Simulation summary

We ran Stillinger-Weber (force field) on Cd2ZnSeTe2 (space group P3m1, trigonal) and found that its lowest optical phonon at the zone centre (negative if imaginary) is 48.63 cm⁻¹.

We ran r2SCAN+D3(BJ) on GdAuSTe (space group R-3m, rhombohedral) and found that its lowest optical phonon at the zone centre (negative if imaginary) is 26.07 cm⁻¹.

When magnesium orthogermanate (Mg2GeO4) (space group Fd-3m, cubic) (uniaxial [001] strain of +3%, laterally clamped) is calculated with HSE06, the lowest optical phonon at the zone centre (negative if imaginary) is 192.8 cm⁻¹.

We ran r2SCAN on L12 PtCu3 ([110] axis strained uniaxially by +3%) and found that its lowest optical phonon at the zone centre (negative if imaginary) is 129.2 cm⁻¹.

We ran r2SCAN on MgYPt4 (space group F-43m, cubic) and found that its lowest optical phonon at the zone centre (negative if imaginary) is 18.88 cm⁻¹.

When SrAl2O4 (space group Ama2) is calculated with rigid-ion Morse (force field), the lowest optical phonon at the zone centre (negative if imaginary) is -42.00 cm⁻¹.

When Sn5C (space group P-6m2, hexagonal) is calculated with PET-OMAD-S (machine-learned potential), the lowest optical phonon at the zone centre (negative if imaginary) is 14.28 cm⁻¹.

When Na3LiH4Te4 (space group P1, triclinic) is calculated with PBEsol, the lowest optical phonon at the zone centre (negative if imaginary) is 22.84 cm⁻¹, the mean electronic relative permittivity is 3.615 and the long-wavelength refractive index (mean over directions) is 1.901.

We ran r2SCAN+rVV10 on Zr2WS2Se4 (space group P3m1) and found that its lowest optical phonon at the zone centre (negative if imaginary) is 22.79 cm⁻¹.

We ran r2SCAN+D3(BJ) on diphosphorus triselenide (P2Se3) (space group P-3m1, trigonal) and found that its lowest optical phonon at the zone centre (negative if imaginary) is -88.79 cm⁻¹.

When KLi2PS4 (space group I-42m, tetragonal) is calculated with PBEsol, the lowest optical phonon at the zone centre (negative if imaginary) is 80.34 cm⁻¹, the mean electronic relative permittivity is 4.283, the long-wavelength refractive index (mean over directions) is 2.070 and the birefringence (extraordinary less ordinary index) is 0.002.

We ran PET-OMAD-S (machine-learned potential) on AgZr2Au3 (space group P4/mmm) and found that its lowest optical phonon at the zone centre (negative if imaginary) is 60.31 cm⁻¹.

We ran PBEsol on AuCd-type MoPt (ε_biax = -2.4% in the (010) plane) and found that its lowest optical phonon at the zone centre (negative if imaginary) is 97.12 cm⁻¹.

When Mg2ZnAl6 (space group C2/m) is calculated with PET-MAD-S 1.6 (machine-learned potential), the lowest optical phonon at the zone centre (negative if imaginary) is 82.89 cm⁻¹.

When MgPbF6 (space group R-3, rhombohedral) is calculated with r2SCAN, the lowest optical phonon at the zone centre (negative if imaginary) is 123.3 cm⁻¹.

When Al2Se2ClBr (space group Cm, monoclinic) is calculated with PBEsol+D3(BJ)-ATM, the lowest optical phonon at the zone centre (negative if imaginary) is 40.18 cm⁻¹.